Simulation summary

In,Ta co-doped antipolar orthorhombic Pbca ZrO2 with 3.12% In and 3.12% Ta on the cation sites, unstressed, disorder represented by a single Zr30InTaO64 quasirandom cell
functional: HSE06 on r²SCAN+rVV10 geometries
remark: not checked against measurements
ΔE vs. Pca2_1: -7.5 meV per formula unit

tetragonal (P42/nmc) HfO2 with Co on 6.25% of the cation sites and compensating vacancies on 3.12% of the O sites, stress-free, one quasi-random Hf30Co2O62 cell
functional: LDA
remark: the same calculation in r2SCAN+rVV10 missed its lab check; the tetragonal cell is distorted, and is tetragonal only on average
ΔE vs. Pca2_1: 8.3 meV per formula unit

Sb:Hf0.5Zr0.5O2 in the antipolar Pbca phase, 12.5 cation% Sb, with compensating V_O on 3.12% of O sites, unstressed, disorder represented by a single Hf14Zr14Sb4O62 quasirandom cell
functional: r²SCAN+rVV10
remark: not checked against measurements
ΔE vs. Pca2_1: 15.6 meV per formula unit

B-doped, O-deficient tetragonal Hf0.5Zr0.5O2 (P42/nmc) with B on 12.5% of cation sites and compensating vacancies on 3.12% of O sites, unstressed, disorder represented by a single Hf14Zr14B4O62 quasirandom cell
functional: r²SCAN+rVV10
remark: this method missed its lab check; the tetragonal cell is distorted, and is tetragonal only on average
ΔE vs. Pca2_1: 68.4 meV per formula unit

non-polar orthorhombic (Pbcn) Hf0.5Zr0.5O2 with Sc on 3.12% of the cation sites and Ta on 3.12% of the cation sites, stress-free, one quasi-random Hf15Zr15ScTaO64 cell
functional: r²SCAN+rVV10
remark: not checked against measurements
ΔE vs. Pca2_1: 78.9 meV per formula unit

antipolar orthorhombic (Pbca) HfO2 with Al on 12.5% of the cation sites, Ce on 6.25% of the cation sites and compensating vacancies on 3.12% of the O sites, stress-free, one quasi-random Hf26Al4Ce2O62 cell
functional: r²SCAN
remark: not checked against measurements
ΔE vs. Pca2_1: -5.6 meV per formula unit

Cr-doped, O-deficient tetragonal ZrO2 (P42/nmc) with Cr on 6.25% of cation sites and compensating vacancies on 1.56% of O sites, unstressed, disorder represented by a single Zr30Cr2O63 quasirandom cell
functional: LDA
remark: the same calculation in r2SCAN+rVV10 missed its lab check
ΔE vs. Pca2_1: 11.3 meV per formula unit

Pbca-phase ZrO2:V (V on 12.5% of cation sites) with compensating cation vacancies on 3.12% of cation sites, unstressed, disorder represented by a single Zr27V4O64 quasirandom cell
functional: r²SCAN+rVV10
remark: not checked against measurements
ΔE vs. Pca2_1: 39.5 meV per formula unit

Ca-doped, O-deficient tetragonal HfO2 (P42/nmc) with Ca on 9.38% of cation sites and compensating vacancies on 4.69% of O sites, unstressed, disorder represented by a single Hf29Ca3O61 quasirandom cell
functional: r²SCAN+rVV10
remark: this method missed its lab check; the polar phase is strongly distorted; a more distorted form of the stress-free polar phase is lower; the tetragonal cell is distorted, and is tetragonal only on average; nearer to cubic than to tetragonal
ΔE vs. Pca2_1: -54.2 meV per formula unit

t-ZrO2 (space group P42/nmc) co-doped with 12.5% Gd and 6.25% Ti on cation sites plus 3.12% compensating V_O per O site, unstressed, disorder represented by a single Zr26Gd4Ti2O62 quasirandom cell
functional: r²SCAN+rVV10
remark: this method missed its lab check; the polar phase is strongly distorted
ΔE vs. Pca2_1: -32.2 meV per formula unit

tetragonal (P42/nmc) HfO2 with Co on 3.12% of the cation sites and compensating vacancies on 1.56% of the O sites, stress-free, one quasi-random Hf31CoO63 cell
functional: LDA
remark: the same calculation in r2SCAN+rVV10 missed its lab check
ΔE vs. Pca2_1: 49.4 meV per formula unit

monoclinic (P21/c) HfO2 with Y on 12.5% of the cation sites, Ge on 6.25% of the cation sites and compensating vacancies on 3.12% of the O sites, stress-free, one quasi-random Hf26Y4Ge2O62 cell
functional: r²SCAN
remark: not checked against measurements
ΔE vs. Pca2_1: -33.8 meV per formula unit

non-polar orthorhombic (Pbcn) Hf0.5Zr0.5O2 with Gd on 3.12% of the cation sites and F on 1.56% of the anion sites, stress-free, one quasi-random Zr16Hf15GdO63F cell
functional: r²SCAN
remark: not checked against measurements
ΔE vs. Pca2_1: 52.1 meV per formula unit

(Lu, Ta) co-doped monoclinic HfO2 (P21/c) with 12.5% Lu and 12.5% Ta on the cation sites, unstressed, disorder represented by a single Hf24Lu4Ta4O64 quasirandom cell
functional: HSE06 on r²SCAN+rVV10 geometries
remark: not checked against measurements
ΔE vs. Pca2_1: -54.9 meV per formula unit

HfO2:La (18.8 cat%) in the monoclinic P21/c phase with compensating V_O on 4.69% of sites, unstressed, disorder represented by a single Hf26La6O61 quasirandom cell
functional: GGA-PBEsol
remark: not checked against measurements; the polar phase is strongly distorted
ΔE vs. Pca2_1: 4.3 meV per formula unit

(Gd, Nb) co-doped monoclinic ZrO2 (P21/c) with 3.12% Gd and 3.12% Nb on the cation sites, unstressed, disorder represented by a single Zr30GdNbO64 quasirandom cell
functional: r²SCAN+rVV10
remark: not checked against measurements
ΔE vs. Pca2_1: -30.0 meV per formula unit

Dy:HfO2 in the antipolar Pbca phase, 6.25 cation% Dy, with compensating V_O on 1.56% of O sites, unstressed, disorder represented by a single Hf30Dy2O63 quasirandom cell
functional: GGA-PBEsol
remark: not checked against measurements
ΔE vs. Pca2_1: -11.1 meV per formula unit

P42/nmc Hf0.5Zr0.5O2 containing 6.25 cation% W and compensating cation vacancies on 3.12% of the cation sites, unstressed, disorder represented by a single Zr15Hf14W2O64 quasirandom cell
functional: LDA
remark: the same calculation in r2SCAN+rVV10 missed its lab check; the tetragonal cell is distorted, and is tetragonal only on average
ΔE vs. Pca2_1: 16.7 meV per formula unit

tetragonal (P42/nmc) ZrO2 with Al on 6.25% of the cation sites and F on 3.12% of the anion sites, stress-free, one quasi-random Zr30Al2O62F2 cell
functional: GGA-PBEsol
remark: the same calculation in r2SCAN+rVV10 missed its lab check
ΔE vs. Pca2_1: 3.3 meV per formula unit

antipolar orthorhombic (Pbca) ZrO2 with Ga on 6.25% of the cation sites and Ta on 6.25% of the cation sites, stress-free, one quasi-random Zr28Ga2Ta2O64 cell
functional: LDA
remark: not checked against measurements
ΔE vs. Pca2_1: 0.4 meV per formula unit

monoclinic (P21/c) Hf0.5Zr0.5O2 with Dy on 18.8% of the cation sites and compensating vacancies on 4.69% of the O sites, stress-free, one quasi-random Hf13Zr13Dy6O61 cell
functional: r²SCAN+rVV10
remark: not checked against measurements; the polar phase is strongly distorted; a more distorted form of the stress-free polar phase is lower
ΔE vs. Pca2_1: -5.5 meV per formula unit

t-ZrO2 (space group P42/nmc) co-doped with 6.25% Al and 6.25% Y on cation sites plus 3.12% compensating V_O per O site, unstressed, disorder represented by a single Zr28Al2Y2O62 quasirandom cell
functional: GGA-PBEsol
remark: the same calculation in r2SCAN+rVV10 missed its lab check; a more distorted form of the stress-free polar phase is lower
ΔE vs. Pca2_1: -54.0 meV per formula unit

Ba:ZrO2 in the antipolar Pbca phase, 3.12 cation% Ba, with compensating V_O on 1.56% of O sites, unstressed, disorder represented by a single Zr31BaO63 quasirandom cell
functional: r²SCAN
remark: not checked against measurements
ΔE vs. Pca2_1: -11.2 meV per formula unit

La-doped, O-deficient tetragonal Hf0.5Zr0.5O2 (P42/nmc) with La on 18.8% of cation sites and compensating vacancies on 4.69% of O sites, unstressed, disorder represented by a single Hf13Zr13La6O61 quasirandom cell
functional: r²SCAN+rVV10
remark: this method missed its lab check; the polar phase is strongly distorted; the tetragonal cell is distorted, and is tetragonal only on average; nearer to cubic than to tetragonal
ΔE vs. Pca2_1: -74.4 meV per formula unit

antipolar orthorhombic (Pbca) HfO2 with Ce on 37.5% of the cation sites, stress-free, one quasi-random Hf20Ce12O64 cell
functional: HSE06 on r²SCAN+rVV10 geometries
remark: not checked against measurements; the polar phase is strongly distorted
ΔE vs. Pca2_1: 8.4 meV per formula unit

Sb:Hf0.5Zr0.5O2 in the antipolar Pbca phase, 6.25 cation% Sb, with compensating V_O on 1.56% of O sites, unstressed, disorder represented by a single Hf15Zr15Sb2O63 quasirandom cell
functional: LDA
remark: not checked against measurements
ΔE vs. Pca2_1: -7.2 meV per formula unit

antipolar orthorhombic (Pbca) HfO2 with Nb on 12.5% of the cation sites and N on 6.25% of the anion sites, stress-free, one quasi-random Hf28Nb4O60N4 cell
functional: r²SCAN
remark: not checked against measurements
ΔE vs. Pca2_1: -2.9 meV per formula unit

antipolar ZrO2 (orthorhombic, Pbca, No. 61) with cation-site occupancies of 6.25% Gd and 3.12% Ti and a compensating O-site vacancy fraction of 1.56%, unstressed, disorder represented by a single Zr29Gd2TiO63 quasirandom cell
functional: HSE06 on r²SCAN+rVV10 geometries
remark: not checked against measurements
ΔE vs. Pca2_1: -4.2 meV per formula unit

non-polar orthorhombic (Pbcn) HfO2 with Sc on 3.12% of the cation sites and Ta on 3.12% of the cation sites, stress-free, one quasi-random Hf30ScTaO64 cell
functional: r²SCAN+rVV10
remark: not checked against measurements
ΔE vs. Pca2_1: 59.0 meV per formula unit

tetragonal P42/nmc ZrO2 with Gd substituting 6.25% of the cation sites and F substituting 3.12% of the anion sites, unstressed, disorder represented by a single Zr30Gd2O62F2 quasirandom cell
functional: LDA
remark: the same calculation in r2SCAN+rVV10 missed its lab check
ΔE vs. Pca2_1: 6.9 meV per formula unit

antipolar HfO2 (orthorhombic, Pbca, No. 61) with cation-site occupancies of 6.25% Y and 3.12% Ce and a compensating O-site vacancy fraction of 1.56%, unstressed, disorder represented by a single Hf29Y2CeO63 quasirandom cell
functional: LDA
remark: not checked against measurements
ΔE vs. Pca2_1: -10.0 meV per formula unit

ZrO2:Lu (18.8 cat%) in the monoclinic P21/c phase with compensating V_O on 4.69% of sites, unstressed, disorder represented by a single Zr26Lu6O61 quasirandom cell
functional: r²SCAN+rVV10
remark: not checked against measurements; the polar phase is strongly distorted; the monoclinic phase is strongly distorted
ΔE vs. Pca2_1: -15.5 meV per formula unit